DFT results

[r²SCAN] tetragonal Lu2Pd2Sn intermetallic (P4/mbm): centre of the filled Pd d states = -3.61 eV